When an O vacancy (charge +1) in amorphous In-Zn oxide (In:Zn = 1:5) is calculated with LAK on r2SCAN geometries (remark: not checked against measurements; a learned potential made the glass; such forms are almost never the stable ones; most sites may ionize in a larger cell), the standard deviation of the whole ESR pattern from In, Ga and H hyperfine splittings (mean over 11 sites) is 110.8 mT, the standard deviation of the whole ESR pattern from In, Ga and H hyperfine splittings (lowest of 11 sites) is 2.5 mT, the standard deviation of the whole ESR pattern from In, Ga and H hyperfine splittings (highest of 11 sites) is 415.9 mT and the scatter (1σ) of the standard deviation of the whole ESR pattern from In, Ga and H hyperfine splittings (over 11 sites) is 139.5 mT.